tetragonal SnPdCa [P4/nmm], keeping the CaNiSn lattice by HSE06 (remark: without LO-TO splitting) -> highest-frequency Γ mode without LO–TO splitting 217 cm^-1
tetragonal AuPdSrSi2 [I-4m2] by PBEsol (remark: without LO-TO splitting) -> highest-frequency Γ mode without LO–TO splitting 354 cm^-1
orthorhombic Ba5Se4Te [Immm] by r2SCAN (remark: without LO-TO splitting) -> highest-frequency Γ mode without LO–TO splitting 149 cm^-1
trigonal Na6OPo2 [P-3m1] by PBEsol (remark: without LO-TO splitting) -> highest-frequency Γ mode without LO–TO splitting 353 cm^-1